- Zr<sub>2</sub>P<sub>2</sub>S [P-3m1]: r²SCAN+rVV10 ΔH<sub>f</sub> -1.11 eV atom⁻¹
- Ni<sub>3</sub>Y<sub>2</sub>S<sub>2</sub> [R-3m]: r2SCAN ΔH<sub>f</sub> -0.91 eV atom⁻¹
- BeZnS<sub>2</sub> [P-4m2]: SCAN ΔH<sub>f</sub> -1.10 eV atom⁻¹
- InAu<sub>2</sub>Sb [P-6m2]: PET-MAD-S 1.6 (machine-learned potential) ΔH<sub>f</sub> -0.15 eV atom⁻¹
- GaInN<sub>2</sub> [I-42d]: r2SCAN (remark: doubtful: it includes the strain energy of another functional's geometry) ΔH<sub>f</sub> -0.32 eV atom⁻¹
- VMoSi [F-43m]: PET-OMat-S (machine-learned potential) ΔH<sub>f</sub> 0.43 eV atom⁻¹
- IrCu [P4/mmm]: PBE ΔH<sub>f</sub> 0.28 eV atom⁻¹
- Zr<sub>2</sub>CN [R-3m]: PBE (remark: doubtful: it includes the strain energy of another functional's geometry) ΔH<sub>f</sub> -1.38 eV atom⁻¹